When a gain peak (mostly the antisymmetric N-H stretch of hydrogen-bonded NH2 bonded to Si) in the infrared difference spectrum (after less before, reacting groups only, field normal to the surface, 20 cm-1 line width) of the step N-MoF5* + N2H4 → N-MoF4(NHNH2)* + HF (earlier: MoF6 binds at N-H and loses F as HF; one surface proton had also moved) on (0001) face of beta-Si3N4 carrying 6.0 NH2 sites and 6.0 NH sites per nm² (cell area 1.5 nm²) is calculated with r2SCAN+rVV10 (remark: not checked against measurements; the product may have lower forms), the infrared intensity gained (per cell, as that of one line of the same height) is 25 km/mol.
When an isolated system of one neutral cadmium atom and one neutral tin atom (lowest electronic state found, positive when Sn carries the partial positive charge) is calculated with scalar-relativistic r2SCAN, the dipole moment (1.4 Å apart) is 0.07 D, the dipole moment (1.5 Å apart) is -0.24 D, the dipole moment (1.6 Å apart) is -0.52 D, the dipole moment (1.8 Å apart) is -0.98 D, the dipole moment (2 Å apart) is -1.35 D and the dipole moment (2.2 Å apart) is -1.64 D.
When hexafluoroacetylacetone (enol) adsorbed on amorphous SiO2 with 4.1 OH per nm² (1.45 nm² cell, gas at 10 Pa) is calculated with transition-state theory on r2SCAN+rVV10 (remark: not checked against measurements; one patch of a glass that a learned potential made; the slab has a lower form), the log10 of the equilibrium fractional coverage by the intact molecule, ignoring reactions (250 °C) is -6.3.
When the etch step (*Ge)SiCl3 + Cl2(g) → *GeCl + SiCl4(g) (Cl2 breaking the last Si-Ge back bond; once the site has reacted with 2 Cl2; Ge in place of three of the site's Si neighbours) on Si(100)-(2×1) passivated with one Cl per dimer atom (two per dimer) (1.18 nm² surface cell) is calculated with r2SCAN+rVV10 (remark: not checked against measurements; includes the strain of a crowded layer), the reaction energy (from the separated reactants to the separated products) is -4.04 eV.
When LaPdCd2 (#63) (at the r2SCAN equilibrium geometry, lattice constants ordered a < c < b) is calculated with HSE06 + Boltzmann transport with a constant mean free path (remark: not checked against measurements), the transverse orbital magnetoresistance Δρ/ρ (averaged over three axes, with field times mean free path at 100 T nm) is 2.7 %, the transverse orbital magnetoresistance Δρ/ρ (averaged over three axes, with field times mean free path at 1000 T nm) is 69 %, the longitudinal orbital magnetoresistance Δρ/ρ (averaged over three axes, with field times mean free path at 100 T nm) is 1.3 % and the longitudinal orbital magnetoresistance Δρ/ρ (averaged over three axes, with field times mean free path at 1000 T nm) is 24 %.
We ran HSE06 (relaxed in HSE06) on interstitial O in amorphous In-Ga oxide (In:Ga = 1:2) (at a site where it rests at charge 0 as a peroxide ion, with O bonded to Ga at 1.90 Å, Ga at 2.05 Å, and O bonded to Ga at 1.97 Å, Ga at 2.01 Å) (remark: a learned potential made the glass; not checked against measurements, and a related check on crystals missed; the RPA puts such levels lower in energy; one site in one model; includes a lasting rearrangement of the glass) and found that its transition level below conduction band (0/-2) is 1.39 eV.
When Hf(NO3)4 adsorbed on a full inhibitor layer of aniline (bound by aniline → C6H6N* + ½ H2; 2.0 per nm²), less one molecule per cell, on clean W(110) surface (1.48 nm² supercell) is calculated with r2SCAN+rVV10 (remark: not checked against measurements; the adsorbed precursor is ionized, so this holds only at about one per cell), the molecular adsorption energy (negative if bound) is -0.86 eV.
We ran r²SCAN on an O atom (bonded to 3 In and 1 Ga; 3.42 Å from the defect) at an O vacancy holding one H (charge -1; as H on metal; the missing O was bonded to 2 Ga and 1 Zn; nearest metals Zn at 1.5 Å, Ga at 1.7 Å, Ga at 2.1 Å, In at 3.3 Å and In at 3.8 Å) in low-density a-InGaZnO4 (ρ = 5.24 g/cm³) (remark: such values missed their lab check; a learned potential made the glass; metals trap two of the electrons, and in HSE06 such forms are almost never as stable as charge +1) and found that its quadrupole coupling C_Q of ¹⁷O is 1.73 MHz and its field-gradient asymmetry η is 0.40.
We ran LAK + Boltzmann transport with a constant mean free path on Ca7Ni4Sn13 (#83) (r2SCAN-relaxed structure) (remark: the same calculation in r2SCAN missed its lab check; so anisotropic that a polycrystal's value can lie far from the mean) and found that its ordinary weak-field Hall coefficient at 295 K (negative if electron-like) (field along a) is 3.59 ×10⁻¹⁰ m³/C, its ordinary weak-field Hall coefficient at 295 K (negative if electron-like) (field along c) is 27.4 ×10⁻¹⁰ m³/C and its ordinary weak-field Hall coefficient at 295 K (negative if electron-like) (averaged over directions) is 11.5 ×10⁻¹⁰ m³/C.
We ran transition-state theory on rev-vdW-DF2//r2SCAN+rVV10 on pentakis(dimethylamido)tantalum adsorbed on a full inhibitor layer of acetylacetone (enol) (bound by Hacac → C5H7O2* + ½ H2; 2.5 per nm²) on bare Ru(0001) (1.57 nm² cell, gas at 10 Pa) (remark: not checked against measurements; with estimated vibrations) and found that its log10 of the equilibrium fractional coverage by the intact molecule, ignoring reactions (250 °C) is -7.9.
When the H2O* + I* -> HI* + OH* step on the Si-terminated NbSi2(10-12) slab is calculated with optB88-vdW//rev-vdW-DF2 (remark: the same calculation in rev-vdW-DF2 missed its lab check), the activation barrier from the separately adsorbed reactants is 0.71 eV.
We ran LAK on r2SCAN geometries on an In atom (bonded to 5 O at 2.07 to 2.17 Å) in amorphous In-Ga-Zn-O (In:Ga:Zn = 4:2:3) (sample 3, generated by quenching, no defect introduced) (remark: such values missed their lab check, which had only other elements; a learned potential made the glass) and found that its quadrupole coupling C_Q of ¹¹⁵In is -250 MHz.
We ran DD-RSH-CAM + a hydrogenic model with r2SCAN's band mass on interstitial Au in 3C-SiC (F-43m) (remark: a lower state may be missing; spin-orbit coupling matters here, and is left out; less sure for a partly filled d or f shell; this method missed its lab check) and found that its transition level above valence band (+1/0) is 2.40 eV and its transition level below conduction band (+1/0) is 0.04 eV.
We ran GGA-PBEsol on Zr5ZnSb3 (#193) (r2SCAN-relaxed structure) and found that its ballistic conductance per area (across the (0001) plane) is 0.301 ×10¹⁵ S/m², its ballistic conductance per area (across the (10-10) plane) is 0.262 ×10¹⁵ S/m², its ballistic conductance per area (across the (11-20) plane) is 0.262 ×10¹⁵ S/m² and its ballistic conductance per area (across the (10-11) plane) is 0.303 ×10¹⁵ S/m².
When Cl⁻ production by DEA to gas-phase YCl3(NH3) with YCl2(NH3) as the neutral fragment is calculated with ωB97M-V//ωB97X-D3(BJ) (remark: not checked against measurements), the thermochemical threshold energy at 0 K is 2.15 eV.
We ran PBEsol + Landauer transport on Zn segregated at the fcc Ir Σ5 (210)[001] symmetric tilt GB (Ir-site substitution, solute areal density 3.03 nm⁻²) (remark: the same calculation in r2SCAN missed its lab check on pure metals' clean boundaries; may not be converged) and found that its specific resistance added to the clean boundary's is 0.303 fΩ m², its specific resistance is 0.751 fΩ m², its mean electron reflection probability is 60.8 % and its Landauer conductance per area is 0.8092 ×10¹⁵ S/m².
When one K atom on free-standing monolayer InSe with one Se vacancy in the upper face (at the transition state for passing through) is calculated with r2SCAN+rVV10, the height above the sheet's mid-plane is -1.85 Å, the Bader charge of K is 0.75 e, the Hirshfeld moment of K is 0.02 μB, the net spin moment is 1 μB, the shortest K-Se distance is 2.87 Å and the shortest K-In distance is 2.98 Å.
We ran scalar-relativistic r2SCAN on an isolated system of one neutral fluorine atom and one neutral rhodium atom (lowest-energy state found, classical scattering from the repulsive branch, as a function of c.m. collision energy) (remark: not checked against measurements) and found that its momentum-transfer cross section (at 100 eV) is 2.77 Å², its momentum-transfer cross section (at 300 eV) is 1.67 Å², its momentum-transfer cross section (at 1000 eV) is 0.869 Å² and its momentum-transfer cross section (at 3000 eV) is 0.404 Å².
We ran B2GP-PLYP-D3(BJ)//ωB97X-D3(BJ) on the gas-phase dissociation Ga(SiCl3)Cl2 → Ga(SiCl3)Cl + Cl (remark: not checked against measurements) and found that its bond dissociation energy at 0 K is 4.17 eV.
When HI(ads) + O(ads) → OH(ads) + I(ads) on Al-terminated Al3Ti(110) is calculated with r2SCAN+rVV10//rev-vdW-DF2 (remark: the same calculation in rev-vdW-DF2 missed its lab check; the top lies below the separated reactants or products), the activation barrier from the separately adsorbed reactants is -0.04 eV.
When an In atom (bonded to 5 O; to 6 O without the defect; 3.42 Å from the defect) at interstitial H (charge -1; as a hydroxyl; nearest metals Ga at 2.5 Å, In at 2.6 Å, In at 2.9 Å, Ga at 3.0 Å and In at 3.1 Å) in a-InGaO (In:Ga = 3:1) is calculated with LAK on r2SCAN geometries (remark: such values missed their lab check, which had only other elements; a learned potential made the glass; metals trap two of the electrons, and in HSE06 such forms are almost never as stable as charge +1), the quadrupole coupling C_Q of ¹¹⁵In is -230 MHz.
We ran r²SCAN on YCoSi2 (#63) (at the r2SCAN equilibrium geometry, lattice constants ordered c < a < b) and found that its mean Fermi velocity is 5.75 ×10⁵ m/s.
We ran HSE06 on the As_F defect in rhombohedral yttrium oxide fluoride (remark: a charge may not be stable) and found that its zero phonon line (electron capture at charge +2) is 3.41 eV and its relaxation energy (electron capture at charge +2) is 2.78 eV.
When a t-Hf0.5Zr0.5O2 (001) slab in vacuum (P42/nmc, 5 cation layers) (indexing cell: 3.6 × 3.6 × 5.2 Å, cation order: alternating Hf/Zr planes, adsorbates: none) is calculated with HSE06 on r2SCAN+rVV10 geometries (remark: this method missed its lab check; the k-mesh can miss a band edge), the ionisation energy (from the bulk band edge, mean of both faces) is 8.91 eV.
We ran PBEsol on HSE06 geometries on the Fe_Ga–H_i complex in wurtzite gallium mononitride (q = +1, S = 5/2, approximately C_3v symmetry) and found that its net spin on all the Fe atoms is 3.64 electrons, its net spin on all the Ga atoms is 0.17 electrons, its net spin on all the H atoms is 0.05 electrons and its net spin on all the N atoms is 1.14 electrons.
We ran RPBE//rev-vdW-DF2 on MoOBr3* → MoOBr2* + Br* on the Si-terminated tetragonal MoSi2(112) surface (remark: this method puts whole depositions too far uphill) and found that its reaction energy (each species adsorbed separately) is -0.74 eV.
We ran rev-vdW-DF2 on CH3CHCH2 on Co/Si-terminated CoSi(100) (remark: this method missed its lab check on binding energies) and found that its harmonic free energy of adsorption at 10 Pa (200 °C) is -0.01 eV, its harmonic free energy of adsorption at 10 Pa (300 °C) is 0.25 eV and its harmonic free energy of adsorption at 10 Pa (400 °C) is 0.51 eV.
When wurtzite AlN doped with 50% In on the cation sites (relaxed lattice parameters and positions (zero stress), one Al24In24N48 SQS, no configurational averaging) is calculated with r2SCAN+rVV10 (remark: the same calculation in HSE06 missed its lab check), the calculated band gap (counting any defect levels) is 1.7 eV.
We ran RPBE at r2SCAN's lattice on the N_O–H_i complex in periclase (magnesium monoxide) (charge 0, C3v symmetry, local vibrational mode: the 2nd highest of 2, a bend or wag of H across its bond to N, 2-fold degenerate) and found that its harmonic wavenumber is 1211 cm-1.
When wurtzite AlN alloyed with Ca and Ge at 4.17% and 4.17% of the cation sites, respectively (zero stress, one Al44Ca2Ge2N48 special quasirandom structure (SQS), single-domain) is calculated with r2SCAN+rVV10, the clamped-ion piezoelectric constant e33 is -0.45 C/m², the internal-strain part of the piezoelectric constant e33 is 1.92 C/m² and the clamped-ion elastic constant C33 is 456 GPa.
We ran r2SCAN+rVV10 on the reaction Cl* + H* → HCl(g) (recombinative desorption) at the two atoms of one dimer (Si-Cl and Si-H) on otherwise clean Si0.75Ge0.25 (001) surface with its 2×1 reconstruction (2.41 nm² surface cell) (remark: this method missed its lab check on barriers; a higher saddle may lie on the way; one random arrangement of the alloy; the saddle may be that of another motion; the surface rearranged as it relaxed) and found that its activation barrier is 2.56 eV, its reverse barrier (from an intermediate) is 0.92 eV and its overall barrier (largest rise from any state to a later one, desorption included) is 2.88 eV.
When Al(C2H5)3 on Al-terminated RuAl(100) is calculated with r2SCAN+rVV10//rev-vdW-DF2 (remark: the same calculation in rev-vdW-DF2 missed its lab check on binding energies), the harmonic free energy of adsorption at 10 Pa (200 °C) is -0.38 eV, the harmonic free energy of adsorption at 10 Pa (300 °C) is -0.07 eV and the harmonic free energy of adsorption at 10 Pa (400 °C) is 0.24 eV.